Simulation summary

trigonal Mg$_{2}$BeZn$_{3}$Te$_{6}$ (space group #156) / PBEsol / ΔE$_{f}$ -0.49 eV per atom
NaLi4NBr2 (space group R-3m) / r2SCAN / ΔE$_{f}$ -1.14 eV per atom
cubic Li$_{2}$PdSb (space group #216) / SCAN / ΔE$_{f}$ -0.73 eV per atom
hexagonal WMoTiC$_{3}$ (space group #174) / HSE06 / ΔE$_{f}$ -0.10 eV per atom
rhombohedral Al$_{2}$B$_{4}$N$_{5}$Sb (space group #146) / LDA / ΔE$_{f}$ -0.78 eV per atom
rhombohedral Ti$_{2}$Pt$_{2}$GeSi (space group #160) / r2SCAN / ΔE$_{f}$ -1.02 eV per atom
orthorhombic Ca$_{2}$FeO$_{3}$ (space group #71) / PBEsol / ΔE$_{f}$ -2.39 eV per atom
tetragonal Y$_{4}$ZnAl$_{3}$ (space group #123) / r2SCAN / ΔE$_{f}$ -0.46 eV per atom